Task: estimate the RPBE result for Si diffusion along the (21-31) twin boundary in hcp Ru (remark: the same calculation in r2SCAN missed its lab check).
Answer: sum of migration energy along [-12-1-3] and any defect formation energy 1.94 eV, activation energy including any defect formation (in the plane, perpendicular to [-12-1-3]) 2.37 eV, activation energy in the easiest direction minus the bulk value -2.08 eV and activation energy of the triple product sδD_gb minus that of bulk diffusion (easiest direction) -3.16 eV

Q: What does RPBE give for palladium volume diffusion in crystalline fcc copper (remark: the same calculation in r2SCAN missed its lab check)?
A: The Q (formation + migration) is 1.82 eV.

Q: What does PBEsol give for diffusive transport of boron along the Σ3[1-10](112) symmetric tilt GB in rhodium (fcc) (remark: the same calculation in r2SCAN missed its lab check)?
A: The sum of migration energy along [1-10] and any defect formation energy is 1.18 eV, the sum of migration energy along [11-1] and any defect formation energy is 2.89 eV, the activation energy in the easiest direction minus the bulk value is -1.13 eV and the activation energy of the triple product sδD_gb minus that of bulk diffusion (easiest direction) is -2.38 eV.

Task: estimate the PBEsol result for Mg diffusion in bulk fcc Al (remark: the same calculation in r2SCAN missed its lab check).
Answer: Q (formation + migration) 1.33 eV

Q: What does r²SCAN give for H diffusion along the coincidence interface of Mo(110) with Ti-terminated TiN(111) (matched at 14:13 surface cells, rotated by 0.8°, TiN strained by 0.2% and -2.7%) (remark: this method missed its lab check; an idealized interface)?
A: The sum of migration energy along [-111] and any defect formation energy is 0.64 eV, the sum of migration energy along [1-12] and any defect formation energy is 0.64 eV, the activation energy in the easiest direction minus the bulk value is 0.47 eV and the activation energy of the triple product sδD_gb minus that of bulk diffusion (easiest direction) is -0.58 eV.

Task: estimate the r²SCAN result for O diffusion along the Σ5 (001) twist GB in fcc Ir (remark: this method missed its lab check).
Answer: sum of migration energy along [310] and any defect formation energy 1.70 eV, sum of migration energy along [-130] and any defect formation energy 1.70 eV, activation energy in the easiest direction minus the bulk value -1.17 eV and activation energy of the triple product sδD_gb minus that of bulk diffusion (easiest direction) -2.56 eV

Q: What does RPBE give for W migration along a Σ3 [1-10](112) symmetric tilt boundary of bcc-Mo (remark: the same calculation in r2SCAN missed its lab check)?
A: The sum of migration energy along [1-10] and any defect formation energy is 3.88 eV, the sum of migration energy along [11-1] and any defect formation energy is 3.65 eV, the activation energy in the easiest direction minus the bulk value is -0.56 eV and the activation energy of the triple product sδD_gb minus that of bulk diffusion (easiest direction) is -0.56 eV.